Ru (ruthenium) [P63/mmc], freestanding nanowire (growth direction [2-1-10], diameter 0.44 nm), 3 atoms per repeat, 300 K, current along the wire
functional: RPBE on rescaled r2SCAN geometries
remark: not checked against measurements
ballistic conductance: 3.41 G₀
ballistic conductance per cross-sectional area: 1.73 ×10¹⁵ S/m²
ratio to the bulk's ballistic conductance per area: 1.20
ratio to the bulk's conductivity (at the same constant relaxation time): 0.806
share of the ballistic conductance in the majority spin channel: 44 %

P_Al at the Σ5 (310)[001] STGB in L1₂ Al3Sc, substituting for Al 1.8 Å from the boundary plane, one solute atom per 1.06 nm²
functional: DFT-r2SCAN
remark: not checked against measurements
segregation energy from a substitutional site in bulk Al3Sc (negative if bound): -0.93 eV

MgCl2 in its bulk form [R-3m], etch reaction MgCl2(s) + 2 CH4(g) → Mg(CH3)2(g) + 2 HCl(g)
functional: RPBE//r2SCAN+rVV10
remark: only r2SCAN+rVV10 has a lab check's verdict
overall reaction energy per atom removed: 5.92 eV

the gas-phase reaction Ge2H6 + H2O → GeH3(OH) + GeH4
functional: transition-state theory on r2SCAN-D4//PBE0-D3(BJ)
remark: not checked against measurements; the barrier from the reactants' complex may be much higher
log10 of the rate per molecule in s⁻¹ under 100 Pa of the co-reactant (200 °C): -16.2
log10 of the rate per molecule in s⁻¹ under 100 Pa of the co-reactant (300 °C): -12.7
log10 of the rate per molecule in s⁻¹ under 100 Pa of the co-reactant (400 °C): -10.2

wurtzite zinc oxide, substitutional N on the O site, charge +2, spin 1/2, about Cs symmetry, nucleus: O with 4 Zn at 1.96 to 1.99 Å, 3.28 Å from the atom with the most spin, mean of 2 alike
functional: DD-PBE0 on HSE06 geometries
remark: this charge is never the stable one
isotropic ¹⁷O hyperfine coupling a: -8.30 MHz
axial ¹⁷O hyperfine coupling b (A∥ = a + 2b): -3.04 MHz
quadrupole coupling eQVzz/h of ¹⁷O: -0.68 MHz
net spin on the atom (in its Voronoi cell): 0.017 electrons

O-site vacancy in amorphous quaternary In–Ga–Zn–O, In:Ga:Zn = 1:3:6, 154-atom sample no. 3, Fermi level at the conduction band minimum, against ½O2
functional: DFT-HSE06
remark: a learned potential made the glass; not checked against measurements
formation energy at the most stable site (charge +2): 3.12 eV
formation energy at the most stable site (charge 0): 2.74 eV

reactant complex of the gas-phase reaction Ru(EtCp)2 + Si(OH)(NH2)3 → Ru(OSi(NH2)3)(EtCp) + EtCpH, singlet; second reactant: a molecular model of a silanol on nitride; surface modeled: silicon nitride; EtCpH: 1-ethylcyclopentadiene
functional: ωB97X-D3(BJ)
entropy at 298 K and 1 bar relative to the separated reactants: -180.9 J/(mol K)
total Hirshfeld charge on the first reactant's atoms: 0.02 e

the gas-phase dissociative ionization e⁻ + SiH2(SiMe3) → SiH2⁺ + SiMe3 + 2 e⁻
functional: r2SCAN-D4//ωB97X-D3(BJ)
remark: not checked against measurements
thermochemical threshold energy at 0 K: 11.63 eV

O vacancy binding two H atoms in amorphous In-Zn-O (In:Zn = 5:1), mean over sites
functional: DFT-r2SCAN
remark: a learned potential made the glass; not checked against measurements
reaction energy per H of filling the vacancy from H2 gas (negative if favourable) (charge +2 when empty and 0 when filled, Fermi level at the conduction band minimum): 0.79 eV
reaction energy per H of filling the vacancy from H2 gas (negative if favourable) (charge 0 when empty and 0 when filled, Fermi level at the conduction band minimum): 0.01 eV

GaAs:Sn (F-43m, N_Sn = 3.4×10²⁰ cm⁻³, 1.56% of Ga sites), periodic array of neutral dopants, at the undoped r2SCAN lattice, no spin-orbit coupling
functional: DFT-r2SCAN
remark: not checked against measurements
shift of the valence band edge on doping (aligned at the host's cores): -0.023 eV
spectral weight kept by the valence band edge: 100 %
share of the valence band edge on Sn: 0.3 %
shift of the conduction band edge on doping (aligned at the host's cores): -0.043 eV
spectral weight kept by the conduction band edge: 97 %
share of the conduction band edge on Sn: 2.1 %

Ge(100)-(2×1), with one H on each dimer atom, gain peak (mostly the Ge-H stretch of GeH bonded to three Ge) in the infrared difference spectrum (after less before, reacting groups only, field normal to the surface, 20 cm-1 line width) of the step Ge-H* + Hf(NEtMe)4 → Ge-Hf(NEtMe)3* + HNEtMe, 1.3 nm² cell
functional: r2SCAN+rVV10
remark: not checked against measurements; this method's intensities are noisy on Si and Ge, and weak ones by twofold or more; the product may have lower forms
infrared intensity gained (per cell, as that of one line of the same height): 42 km/mol

molybdenum thermal ALD on the Mo(110) surface by alternating MoBr4 and B2H6 pulses, doses: 10 Pa for 2 s then 100 Pa for 10 s, with 5 s purges
functional: a mean-field microkinetic model on r2SCAN+rVV10//rev-vdW-DF2 (worse than guessing on published processes)
remark: this model missed its lab check; self-limited growth, with solid B favoured; the outcome rests on a by-product's vapour pressure, which is very unsure
net Mo growth per cycle (400 °C): 5.1 atoms/nm²

adatom of silicon on the Si-terminated (211) facet of Ta2Si in the CuAl2 structure, top atoms shifted to the lowest form found in the cut's own cell
functional: DFT-r2SCAN
remark: not checked against measurements; a lower path may exist; this form of the face wouldn't be stable in equilibrium
Vineyard attempt frequency (across [-111]): 12 THz
magnitude of the saddle's imaginary frequency (across [-111]): 3.1 THz

an isolated pair of neutral O and Sr atoms, lowest electronic state found
functional: scalar-relativistic r2SCAN
highest occupied orbital energy (1.6 Å apart): -3.61 eV

H3PO4-assisted hydrolysis of the Si–N bond in the silicon nitride cluster model Si(NH2)(OH)2-NH2 in aqueous solution, 3 further explicit waters, etchant at 1 mol/L, associative path
functional: PBE0-D3(BJ)/SMD//B3LYP-D4
remark: this method missed its lab check
Gibbs energy of the third intermediate relative to the separated reactants (adduct, 25 °C): -65.0 kJ/mol
Gibbs energy of the fourth transition state relative to the separated reactants (Si-N breaks, 25 °C): -36.4 kJ/mol
Gibbs energy of the product complex relative to the separated reactants (25 °C): -78.9 kJ/mol

amorphous SiO2 with 4.1 OH/nm², reaction O-H* + HfCl4 → O-HfCl3* + HCl at a full inhibitor layer of butylphosphonic acid (bound by BuPO3H2 + OH* → PC4H10O3* + H2O; 3.4 per nm²), 1.45 nm² cell
functional: r2SCAN+rVV10
remark: not checked against measurements; one patch of a glass that a learned potential made; the separated products may be too high; the slab has a lower form
reaction energy (from the separated reactants to the separated products): -0.07 eV

ZnO:Zr (P6₃mc) with [Zr] = 8.8×10²⁰ cm⁻³ (2.08% of Zn sites), periodic array of neutral dopants, at the undoped r2SCAN lattice, no spin-orbit coupling
functional: HSE06 on r2SCAN geometries
remark: this method missed its lab check
calculated change in the band gap on doping (between the host-like band edges): -0.174 eV

aqueous cleavage of the Si-Si bond of Si(SiH3)(PH2)(OH)-SiH3 (a cluster model of silicon with phosphorus) by F⁻, 3 further explicit waters, etchant at 1 mol/L, associative path
functional: ωB97M-V/C-PCM//B3LYP-D4
remark: this method missed its lab check
Gibbs energy barrier at 25 °C (largest rise from the reactants or any minimum reached first): 58.7 kJ/mol
log10 of the Eyring rate per bond in s⁻¹ (25 °C, 1 mol/L of etchant): 2.5

[IrCl4(H2O)2]⁻ + Cl⁻ = [IrCl5(H2O)]²⁻ + H2O (aqueous)
functional: r2SCAN-D4/SMD//B3LYP-D4 with 12 explicit outer waters
remark: the same calculation in ωB97M-V/SMD missed its lab check; the method's mean absolute error on like measurements is 1.9 log units
log10 of the binding constant at 25 °C: -2.4

amorphous In-Ga-Zn oxide (In:Ga:Zn = 4:2:3), O atom (bonded to 1 In, 1 Ga and 2 Zn; 2.46 Å from the defect) at interstitial H (charge -1; as H on metal; nearest metals Ga at 1.6 Å, Zn at 2.0 Å, In at 2.7 Å, Zn at 3.0 Å and Zn at 3.3 Å)
functional: LAK on r2SCAN geometries
remark: such values missed their lab check; a learned potential made the glass; usually not the lowest form at this charge
quadrupole coupling C_Q of ¹⁷O: -2.45 MHz

polar o-HfO2 co-doped with cation-site V (3.12%) and anion-site N (1.56%), stress-free, one quasi-random Hf31VO63N cell, single domain, axis 1 the long one and 3 along the polarization as counted from fluorite
functional: DFT-PBEsol
remark: not checked against measurements
piezoelectric constant d33: -2.5 pm/V
piezoelectric constant d31: -6.5 pm/V
piezoelectric constant d32: -2.7 pm/V
piezoelectric constant d15: -6.8 pm/V
piezoelectric constant d24: 6.3 pm/V
piezoelectric constant d33,f of a clamped film (along c): -4.83 pm/V

amorphous InGaZnO4 generated with a cooling rate of 270 K/ps, O atom (bonded to 2 Ga and 1 Zn; 2.20 Å from the defect) at interstitial H (charge -1; as a hydroxyl; nearest metals Zn at 2.4 Å, Zn at 2.5 Å, In at 2.7 Å, In at 2.8 Å and Ga at 3.2 Å)
functional: DFT-r2SCAN
remark: not checked against measurements; a learned potential made the glass; metals trap two of the electrons, and in HSE06 such forms are almost never as stable as charge +1; without the cell's charged background, about 0.2 eV higher per unit of positive charge; with the core hole its sign may differ
initial-state O 1s binding-energy shift (relative to its element's mean in the defect-free film): -0.30 eV
initial-state O 1s binding-energy shift (relative to the same atom without the defect): -0.37 eV

antipolar orthorhombic (Pbca) HfO2, clamped to the polar phase's (111) plane at +3% biaxial strain, in its own lowest orientation
functional: DFT (LDA)
remark: not checked against measurements
shortest edge of the pseudocubic cell: 5.027 Å
middle edge of the pseudocubic cell: 5.055 Å
longest edge of the pseudocubic cell: 5.240 Å

SiO2-on-silicon system with (110) substrate orientation, Si atom (bonded to 3 Si at 2.35 to 2.37 Å; 0.0 Å from the defect's centre; 0.6 Å into the Si from the interface) at a Si dangling bond (backed by three Si, a centre of the Pb family) (charge -1; 0.6 Å into the Si from the interface) in a stack
functional: PBEsol ΔSCF on HSE06 geometries
remark: atoms' shifts narrowly missed their lab check; one small model of the interface; the frozen core made Si's shifts 12% too large in test molecules
core-level Si 2p binding-energy shift (relative to the same atom without the defect): -1.32 eV
initial-state part of the Si 2p shift (relative to the same atom without the defect): -1.07 eV
final-state (screening) part of the Si 2p shift (relative to the same atom without the defect): -0.25 eV

Sc-doped antipolar orthorhombic Pbca ZrO2 with 12.5% Sc on the cation sites and 3.12% charge-compensating O vacancies on the O sites, stress-free, one quasi-random Zr28Sc4O62 cell
functional: HSE06 on r2SCAN+rVV10 geometries
remark: not checked against measurements; the polar phase is strongly distorted
highest filled level relative to the polar Pca21 phase's (aligned at the anions): -0.10 eV
lowest empty level relative to the polar Pca21 phase's (aligned at the anions): -0.07 eV

MoF5* + SiCl3* → MoF4* + SiCl3F* on Mo3Si(110) (Si termination)
functional: harmonic transition-state theory on rev-vdW-DF2
remark: this method missed its lab check on barriers; a bond is so stretched that an adsorbate may be little more than its pieces; further bonds break past the saddle
log10 of the backward rate constant in s⁻¹ (300 °C, per site at unit coverages): 5.4

amorphous indium gallium zinc oxide with an atomic ratio of In:Ga:Zn = 5:1:3, O atom (bonded to 3 In and 1 Zn; 3.42 Å from the defect) at interstitial H (charge -1; as a hydroxyl; nearest metals Zn at 2.4 Å, Zn at 2.4 Å, In at 2.7 Å, In at 2.7 Å and Ga at 2.7 Å)
functional: DFT-r2SCAN
remark: such values missed their lab check; a learned potential made the glass; it may ionize in a larger cell; metals trap two of the electrons, and in HSE06 such forms are almost never as stable as charge +1; the sign means little, as η is near 1
quadrupole coupling C_Q of ¹⁷O: -1.77 MHz
field-gradient asymmetry η: 0.93

bare monoclinic WO3(001), ordered monolayer of the amine C8H19N (R-NH2 → RNH2*, R = octyl), 3.69 molecules per nm², 2 per cell
functional: rev-vdW-DF2
remark: this kind of calculation missed its lab check; such changes were mostly too negative
change in work function on coating (the step in the vacuum level, with no band bending): -2.01 eV

two-dimensional α-type In2Se3 monolayer, at +1% biaxial strain, in a form that is polar, but stacked as AbBaC, on the polar form's lattice
functional: DFT-PBEsol
remark: not checked against measurements
energy relative to the polar form: 7.52 meV per 5-atom cell

surface reaction AlH3_ads → AlH2_ads + H_ads on single-crystal Cu(111)
functional: optB88-vdW//rev-vdW-DF2
remark: this method puts whole depositions too far uphill
reaction energy (each species adsorbed separately): -0.02 eV

an adlayer of Cp on Si-terminated C49-TiSi2(021) (axes a < c < b), 1.9 nm² cell
functional: rev-vdW-DF2
work function (0.5 per nm²): 4.65 eV
mean Bader charge per adsorbate (0.5 per nm²): -0.60 e
work function (1.1 per nm²): 4.40 eV
mean Bader charge per adsorbate (1.1 per nm²): -0.63 e
work function (1.6 per nm²): 4.21 eV
mean Bader charge per adsorbate (1.6 per nm²): -0.63 e

Si dangling bond (Si₂O back-bonds) near the interface of SiO2 with Si0.75Ge0.25(001) strained to the Si lattice, 0.7 Å into the Si0.75Ge0.25 from interface 2, total charge 0, reaction: Si-H + H′2 → Si-H′ + HH′
functional: DFT-r2SCAN
remark: one path at one site in one model; the same calculation in HSE06 missed its lab check
energy of the initial state relative to the neutral passivated site alone and H2 in the gas: 0.73 eV
energy of the transition state relative to the neutral passivated site alone and H2 in the gas: 2.20 eV